Formula	System	Theory	Remark	d$_{min}$(C–C) [Å]	Length of the longest carbon–carbon bond [Å]	Bond length between surface C and adsorbate O [Å]
(2×1)-reconstructed bare diamond(100) surface with unbuckled dimers	surface C atom (bonded to 3 C, and to O of the adsorbate; 0.1 Å above the adsorbate-free surface's top heavy atom; one of 2 alike) beside reacted acetic acid (split into C2H3O2 (on C) and H (on C)), coverage 0.99 per nm²	r2SCAN+rVV10	other products may be lower	1.53	1.56	1.45